Calculated properties

SnPbSeTe (Pmn21) was studied in LDA, where its calculated smallest direct gap equals 0.533 eV.
As measured, unstrained ScN (rock-salt, Fm-3m) has a smallest direct gap of 2.1 eV. Within GGA-PBEsol, h-scandium mononitride (P63/mmc) (uniaxial [0001] strain of -2%) is found to have a calculated smallest direct gap of 1.061 eV.
Within HSE, ordered In0.75Al0.25Sb0.5As0.5 (C2) (under biaxial strain of +1.6% in the (100) plane) is found to have a calculated smallest direct gap of 0.430 eV.
YAl3O6 (R3) was studied in GW (G0W0 from PBE), where its calculated smallest direct gap equals 7.490 eV.
InAlSb2 (R3m) was studied in HSE06@PBE, where its calculated smallest direct gap equals 0.774 eV.
Measurements on Ga0.25Al0.75As (alloy, F-43m) find a smallest direct gap of 2.42 eV (300 K, Schottky barrier photoresponse). ordered Ga0.25Al0.75As (Pm) was studied in PBEsol+D3(BJ), where its calculated smallest direct gap equals 1.001 eV.
In experiments on unstrained ZnS (8H, P63mc), the band gap is 3.83 eV. Within HSE06@PBE, 8H-ZnS (P63mc) (-1.5% biaxial strain in the (0001) plane) is found to have a calculated smallest direct gap of 3.443 eV.
hafnium orthosilicate (F-43m) (under biaxial strain of +1% in the (001) plane) was studied in GGA-PBE, where its calculated smallest direct gap equals 4.742 eV.
ScInO3 (R3c) was studied in PW91, where its calculated smallest direct gap equals 2.535 eV.
B3V3N8 (Pm) was studied in revPBE, where its calculated smallest direct gap equals 0.811 eV.
Within HSEsol, half-Heusler ZrCoAs is found to have a calculated smallest direct gap of 2.650 eV.
anti-Ruddlesden-Popper Ca4Sb2O (I4/mmm) (fixed Ca4Bi2O cell) was studied in WC, where its calculated smallest direct gap equals 1.157 eV.
Li4PCl (R-3m) (under biaxial strain of +2% in the (0001) plane) was studied in rSCAN, where its calculated smallest direct gap equals 1.115 eV.
AgCu2Al3O6 (C2/m) (under biaxial strain of -1.5% in the (001) plane) was studied in HSEsol, where its calculated smallest direct gap equals 3.753 eV.
Within LDA, ordered AlTe0.5Se0.25S0.25 (P3m1) is found to have a calculated smallest direct gap of 1.174 eV.
A freestanding sheet of indium monoselenide (uniaxial ΔL/L0 = +1.6% along the in-plane direction orthogonal to a shortest lattice vector) was studied in HSE06@PBE, where its calculated smallest direct gap equals 1.960 eV.
Sr3ZrSn2O9 (Cmmm) ((010) in-plane biaxial strain of +2%, no out-of-plane cell relaxation) was studied in SCAN, where its calculated smallest direct gap equals 3.225 eV.
Measurements on unstrained LaAlO3 (perovskite, R-3c) find a band gap of 5.6 eV. Within HSE06@PBE, cubic lanthanum aluminum oxide (under +3.38% shear between [001] and [110]) is found to have a calculated smallest direct gap of 5.163 eV.
A freestanding sheet of ordered Sn0.5Si0.5SSe (both in-plane lattice constants changed by +1.5%) was studied in HSE06@PBE, where its calculated smallest direct gap equals 1.399 eV.
Within r²SCAN, ordered ZnSn0.5Si0.5O3 (R3) is found to have a calculated smallest direct gap of 3.166 eV.
AlBN2 (P3m1) (under 4 GPa) was studied in PBE0@PBE, where its calculated smallest direct gap equals 7.344 eV.
SrAl2TiO6 (R32) (at 12 GPa) was studied in GLLB-SC, where its calculated smallest direct gap equals 3.563 eV.
Within HSE03, Ca2TiSnO6 (P4/mmm) is found to have a calculated smallest direct gap of 3.839 eV.
Within r2SCAN+rVV10, ordered ScIn0.5Ga0.5S3 (Cm) (under biaxial strain of -1% in the (001) plane) is found to have a calculated smallest direct gap of 2.086 eV.